{"formula": "Ru2Ir9Co", "sg": "P4/mmm", "case": "Ga substituting for Co, 1 in 4", "xc": "r2SCAN meta-GGA", "electronic DOS in a window of about ±0.4 eV centered on the Fermi energy [states/eV per atom]": 0.839, "spin polarization near EF [%]": 0.13}
{"formula": "ZrCo2Si2", "sg": "No. 139", "case": "Mn incorporated on the Si sublattice, substituted fraction x = 1/10", "xc": "r²SCAN+rVV10", "electronic DOS in a window of about ±0.4 eV centered on the Fermi energy [states/eV per atom]": 0.535, "spin polarization near EF [%]": 5.92, "total spin magnetic moment of the cell [μ_B]": 3.858, "maximum site-projected spin moment [μ_B]": 2.952}
{"formula": "TaNbC2", "sg": "R3m", "xc": "DFT (PBEsol)", "electronic DOS in a window of about ±0.4 eV centered on the Fermi energy [states/eV per atom]": 0.340}
{"formula": "InSb2Te4", "case": "neutral missing In atom in a sheet, 28 atoms/cell", "xc": "MS0", "electronic DOS in a window of about ±0.4 eV centered on the Fermi energy [states/eV per atom]": 0.281}
{"formula": "Pd3PtCu4", "sg": "Im-3m", "xc": "HSE12s", "remark": "doubtful: the average over energy may be far from the value at the Fermi level itself, and can even change the other way", "electronic DOS in a window of about ±0.4 eV centered on the Fermi energy [states/eV per atom]": 0.458}
{"formula": "Zr3MoRu2Si3", "sg": "Cm", "case": "neutral Si vacancy (next to 1 Mo, 2 Ru and 6 Zr), 27-atom cell", "xc": "HSE06 hybrid DFT", "electronic DOS in a window of about ±0.4 eV centered on the Fermi energy [states/eV per atom]": 0.345}
{"formula": "RuLiO3", "sg": "No. 62", "xc": "r2SCAN meta-GGA", "electronic DOS in a window of about ±0.4 eV centered on the Fermi energy [states/eV per atom]": 0.641}
{"formula": "Ni4Pt3Co2Fe3", "sg": "No. 6", "case": "neutral Fe-on-Co antisite defect (next to 4 Fe, 5 Ni and 3 Pt), 24 atoms/cell", "xc": "HSE06 hybrid DFT", "electronic DOS in a window of about ±0.4 eV centered on the Fermi energy [states/eV per atom]": 0.240, "spin polarization near EF [%]": -21.67, "total spin magnetic moment of the cell [μ_B]": 37.62, "maximum site-projected spin moment [μ_B]": 3.525}